## the aqueous cleavage of the Si-N bond of Si(NH2)3-NH2 (a cluster model of silicon nitride) by HF, 2 further explicit waters, etchant at 1 mol/L, associative path
B3LYP-D4/C-PCM results
remark: this method missed its lab check; ωB97M-V's Si-N barriers are far below those from measured etch rates
Gibbs free energy increase at 25 °C between the two points that define the ωB97M-V barrier: 10.2 kJ mol⁻¹

## F⁻-induced Hf–O bond scission in the HfO2 model cluster Hf(OH)3-OHf(OH)3 in water, 2 additional explicit water molecules, 1 M etchant, pathway in which the metal first binds the incoming group
B3LYP-D4/C-PCM results
remark: this method missed its lab check; the metal has fewer neighbors than in many solids, so may react far more easily than its film; the metal may hold too few waters; ωB97M-V's barriers on metals are below measured ones; forms with a further bridge, which can be much lower, were left out
Gibbs free energy increase at 25 °C between the two points that define the ωB97M-V barrier: 46.0 kJ mol⁻¹

## the aqueous cleavage of the Sc-O bond of Sc(OH)2(H2O)-OSi(OH)3 (a cluster model of a silicate of Sc) by HF, 3 further explicit waters, etchant at 1 mol/L, a path on which the metal first binds the new group
B3LYP-D4/C-PCM results
remark: this method missed its lab check; the metal has fewer neighbors than in many solids, so may react far more easily than its film; the metal may hold too few waters; ωB97M-V's barriers on metals are below measured ones; forms with a further bridge, which can be much lower, were left out
Gibbs free energy increase at 25 °C between the two points that define the ωB97M-V barrier: 57.1 kJ mol⁻¹

## silicon oxidation by aqueous H2O2 in the cluster approximation (Si-Si bond of SiF3-SiH2OH), stepwise oxidative pathway, 1 M etchant, 3 added explicit waters
B3LYP-D4/C-PCM results
remark: this method missed its lab check
Gibbs free energy increase at 25 °C between the two points that define the ωB97M-V barrier: 29.9 kJ mol⁻¹

## Si-N bond breaking in silicon nitride (modeled by the cluster Si(NHSiH3)2(NH2)-NHSiH3) by an aqueous F⁻/NH4⁺ etchant, 3 additional explicit water molecules, 1 M preassociated etchant, associative pathway
B3LYP-D4/C-PCM results
remark: this method missed its lab check; probably overstates the barrier, as another protonated group would leave first; ωB97M-V's Si-N barriers are far below those from measured etch rates
Gibbs free energy increase at 25 °C between the two points that define the ωB97M-V barrier: 51.0 kJ mol⁻¹

## scission by HF(aq) with H3PO4(aq) of the Si–N bond in the Si(NH2)3-NH2 cluster model of SiN_x, 3 additional explicit water molecules, 1 M preassociated etchant, associative pathway
B3LYP-D4/C-PCM results
remark: this method missed its lab check; another of the molecules may react from a side branch more easily; ωB97M-V's Si-N barriers are far below those from measured etch rates
Gibbs free energy increase at 25 °C between the two points that define the ωB97M-V barrier: 38.1 kJ mol⁻¹

## wet-etch hydrolysis of the Si-N bond in the nitride cluster model SiF3-N(SiH3)2 of silicon nitride by water with acetic acid help, 3 additional explicit water molecules, 1 M etchant, associative mechanism
B3LYP-D4/C-PCM results
remark: this method missed its lab check; ωB97M-V's Si-N barriers are far below those from measured etch rates
Gibbs free energy increase at 25 °C between the two points that define the ωB97M-V barrier: 40.1 kJ mol⁻¹

## the aqueous cleavage of the Si-Si bond of SiH(SiH3)F-SiH3 (a cluster model of silicon) by water (helped by NH3), 3 further explicit waters, etchant at 1 mol/L, associative path
B3LYP-D4/C-PCM results
remark: this method missed its lab check
Gibbs free energy increase at 25 °C between the two points that define the ωB97M-V barrier: 61.1 kJ mol⁻¹

## Hf-N cleavage by aqueous HF2⁻ etchant on surface-oxidized Hf nitride (surface cluster model Hf(OH)3-NHHf(OH)3), 3 additional explicit water molecules, 1 M etchant, pathway in which the metal first binds the incoming group
B3LYP-D4/C-PCM results
remark: this method missed its lab check; rough, as its top isn't a saddle; the metal has fewer neighbors than in many solids, so may react far more easily than its film; the metal may hold too few waters; ωB97M-V's barriers on metals are below measured ones; forms with a further bridge, which can be much lower, were left out
Gibbs free energy increase at 25 °C between the two points that define the ωB97M-V barrier: 55.3 kJ mol⁻¹

## HBr-induced splitting of In(OH)2(H2O)-SbH2 (InSb model cluster) at its In–Sb bond under aqueous conditions, via initial addition of the incoming ligand to the metal, 1 M etchant as a preformed complex, 3 added explicit waters
B3LYP-D4/C-PCM results
remark: this method missed its lab check; the metal has fewer neighbors than in many solids, so may react far more easily than its film; the metal may hold too few waters; ωB97M-V's barriers on metals are below measured ones
Gibbs free energy increase at 25 °C between the two points that define the ωB97M-V barrier: 136.1 kJ mol⁻¹

## HF-induced splitting of Si(OH)2F-OSi(OH)3 (SiO2 model cluster) at its Si–O bond under aqueous conditions, 4 additional explicit water molecules, 1 M etchant, associative mechanism
B3LYP-D4/C-PCM results
remark: this method missed its lab check
Gibbs free energy increase at 25 °C between the two points that define the ωB97M-V barrier: 33.3 kJ mol⁻¹

## the aqueous cleavage of the Y-O bond of Y(OH)F(H2O)-OY(OH)2(H2O) (a cluster model of Y2O3) by F⁻, 3 further explicit waters, etchant at 1 mol/L, a path on which the metal first binds the new group
B3LYP-D4/C-PCM results
remark: this method missed its lab check; rough, as its top isn't a saddle; the metal has fewer neighbors than in many solids, so may react far more easily than its film; the metal may hold too few waters; ωB97M-V's barriers on metals are below measured ones; forms with a further bridge, which can be much lower, were left out
Gibbs free energy increase at 25 °C between the two points that define the ωB97M-V barrier: 32.5 kJ mol⁻¹

## F⁻-induced Si–O bond scission in the SiGe model cluster Si(GeH3)3-OH in water, 3 additional explicit water molecules, 1 M etchant, associative mechanism
B3LYP-D4/C-PCM results
remark: this method missed its lab check
Gibbs free energy increase at 25 °C between the two points that define the ωB97M-V barrier: 93.7 kJ mol⁻¹

## aqueous cleavage of the Si-O bond of SiH2(SiH3)-OH (a cluster model of silicon) by OH⁻, 3 additional explicit water molecules, 1 M etchant, associative mechanism
B3LYP-D4/C-PCM results
remark: this method missed its lab check
Gibbs free energy increase at 25 °C between the two points that define the ωB97M-V barrier: 58.7 kJ mol⁻¹

## SiH3-H + H2SO5 reaction (Si–H oxidation, aqueous), +3 explicit H2O, [preassociated etchant] = 1 M, one-step oxidation
B3LYP-D4/C-PCM results
remark: this method missed its lab check; B3LYP-D4 and ωB97M-V disagree, so the saddle may be misplaced
Gibbs free energy increase at 25 °C between the two points that define the ωB97M-V barrier: 112.4 kJ mol⁻¹

## HF attack on the germanium model cluster GeH2(GeH3)-GeH3 with Ge–Ge bond rupture in aqueous solution, no further explicit waters, etchant at 1 mol/L, direct path with no adduct
B3LYP-D4/C-PCM results
remark: this method missed its lab check; ωB97M-V's barriers for Ge and SiGe are far above those from measured etch rates
Gibbs free energy increase at 25 °C between the two points that define the ωB97M-V barrier: 181.7 kJ mol⁻¹

## reaction SiH2(SiH3)-SiH3 + H2O (Si-Si cleavage, aqueous, Si cluster model), direct reaction in pure water with 4 more waters included explicitly, no intermediate adduct
B3LYP-D4/C-PCM results
remark: this method missed its lab check
Gibbs free energy increase at 25 °C between the two points that define the ωB97M-V barrier: 148.4 kJ mol⁻¹

## Si–N bond cleavage by aqueous H2PO4⁻ in the silicon nitride cluster model Si(NH2)(OH)2-NH2, 3 additional explicit water molecules, 1 M etchant, associative mechanism
B3LYP-D4/C-PCM results
remark: this method missed its lab check; ωB97M-V's Si-N barriers are far below those from measured etch rates
Gibbs free energy increase at 25 °C between the two points that define the ωB97M-V barrier: 22.8 kJ mol⁻¹

## aqueous H2O2 with HCl oxidizing the Ge-Ge bond of the germanium model cluster Ge(GeH3)2(OH)-GeH3, +3 explicit H2O, [preassociated etchant] = 1 M, one-step oxidation
B3LYP-D4/C-PCM results
remark: this method missed its lab check; ωB97M-V's barriers for Ge and SiGe are far above those from measured etch rates
Gibbs free energy increase at 25 °C between the two points that define the ωB97M-V barrier: 118.9 kJ mol⁻¹

## aqueous cleavage of the Hf-O bond of Hf(OH)3-OAl(OH)2(H2O) (a cluster model of doped or mixed HfO2) by water, hydrolytic cleavage in neat water with 3 additional explicit waters
B3LYP-D4/C-PCM results
remark: this method missed its lab check; the metal has fewer neighbors than in many solids, so may react far more easily than its film; the metal may hold too few waters; ωB97M-V's barriers on metals are below measured ones; forms with a further bridge, which can be much lower, were left out
Gibbs free energy increase at 25 °C between the two points that define the ωB97M-V barrier: 59.6 kJ mol⁻¹

## wet-etch step in which aqueous HF2⁻ breaks the Hf-O bond of the HfO2 cluster model Hf(OH)F2-OHf(OH)3, 3 additional explicit water molecules, 1 M etchant, pathway in which the metal first binds the incoming group
B3LYP-D4/C-PCM results
remark: this method missed its lab check; the metal has fewer neighbors than in many solids, so may react far more easily than its film; the metal may hold too few waters; ωB97M-V's barriers on metals are below measured ones; forms with a further bridge, which can be much lower, were left out
Gibbs free energy increase at 25 °C between the two points that define the ωB97M-V barrier: 66.3 kJ mol⁻¹

## H3O⁺-assisted scission of the Hf–O bond of Hf(OH)3–OTi(OH)3, a cluster model of doped or mixed HfO2, by HF in aqueous solution, via initial addition of the incoming ligand to the metal, 1 M etchant as a preformed complex, 3 added explicit waters
B3LYP-D4/C-PCM results
remark: this method missed its lab check; the metal has fewer neighbors than in many solids, so may react far more easily than its film; the metal may hold too few waters; ωB97M-V's barriers on metals are below measured ones; forms with a further bridge, which can be much lower, were left out
Gibbs free energy increase at 25 °C between the two points that define the ωB97M-V barrier: 69.4 kJ mol⁻¹

## the aqueous cleavage of the Si-N bond of Si(OH)2F-NHSiH3 (a cluster model of silicon nitride) by H2F3⁻, 3 further explicit waters, etchant at 1 mol/L, associative path
B3LYP-D4/C-PCM results
remark: this method missed its lab check; ωB97M-V's Si-N barriers are far below those from measured etch rates
Gibbs free energy increase at 25 °C between the two points that define the ωB97M-V barrier: 54.7 kJ mol⁻¹